Calculated properties

| formula | symmetry | case | functional | remark | surface energy [J/m2] |
|---|---|---|---|---|---|
| LuAg₂Cd | Fm3̄m | (211) face | r2SCAN | - | 1.2 |
| Fe₁₃Ni₃ | Amm2 | (211) face | r2SCAN | - | 2.5 |
| PrCo₂Ge₂ | I4/mmm | (105) face | r2SCAN | - | 1.3 |
| Mn₂V₃O₈ | P6₃mc | (112̄0) face | r2SCAN | - | 1.1 |
| CoGa₁₅Si₁₆O₄₈ | P31m | (101̄0) face | r2SCAN | - | 1.4 |
| MnIrO4 | I41md | (100) surface | r2SCAN | - | 1.4 |
| monoclinic lithium zirconate | C2/c | (131) face | r²SCAN+rVV10 | - | 1.1 |
| Nb₆Zn₇ | R3̄m | (101̄4) face | r2SCAN | - | 2.3 |
| ZrTiMo | Imma | (121) face | r2SCAN | - | 2.1 |
| Hf₂Ni₃Al₅ | Cmc2₁ | (111) face, no spin | r2SCAN | - | 2.1 |
| HgAu₄Ge₂S₇ | Cc | (111̄) face | r2SCAN | - | 0.2 |
| Ac3P2S | Immm | (001) surface | r2SCAN | - | 0.9 |
| BaMg2V2O8 | P-3 | (0001) surface | r²SCAN+U | - | 0.6 |
| Ba₂MnZn₂As₂O₂ | I4/mmm | (105) face | r2SCAN | - | 0.7 |
| Sr₁₅Co₈SnNb₈O₄₈ | C2 | (111̄) face, no spin | r²SCAN+U | may be polar | 1.6 |
| TiO(SO₄) (titanyl sulfate) | C2/c | (001) face | r2SCAN | - | 0.7 |
| Ca4Mg3H14 | P-62m | (21-31) surface | r2SCAN | - | 0.7 |
| PdHg | P213 | (210) surface | r2SCAN | - | 0.8 |
| PrB₁₂ (praseodymium dodecaboride) | Fm3̄m | (210) face | r2SCAN | - | 2.7 |
| ordered TaTe₀.₅S₁.₅ | P3m1 | (0001) face | r2SCAN | - | 0.1 |
| LaVO₄ (lanthanum vanadate) | I4₁/a | (112) face | r2SCAN | - | 0.8 |
| TaSi₁₅B₈P₈ | C2 | (201) face | r2SCAN | may be polar | 1.7 |
| VSe₂I₂ | C2/m | (221̄) face | r²SCAN+rVV10 | - | 0.2 |
| RhGe₁₅Te₈Se₈ | P1 | (001) face | r2SCAN | may be polar | 0.2 |
| ScRh₃Ga₂ | Cmmm | (131) face | r2SCAN | - | 1.6 |
| Tb4GeSi3 | Pmm2 | (111) surface | r2SCAN | - | 1.1 |
| RbCuTe₂ | P4/nmm | (113) face | r²SCAN+rVV10 | - | 0.4 |
| PrPdIn₅ | P4/mmm | (112) face | r2SCAN | - | 0.7 |
| Ca₂Pd₁₂Ge₇ | P6̄ | (101̄0) face | r2SCAN | - | 1.2 |
| anti-Th3P4-type Gd₄Sb₃ | - | (321) face | r²SCAN+rVV10 | - | 1.1 |
| FeTaTe₃ | P2₁/m | (100) face | r²SCAN+rVV10 | - | 0.2 |
| Th₅Si₄ | P4₁2₁2 | (113) face | r2SCAN | - | 1.3 |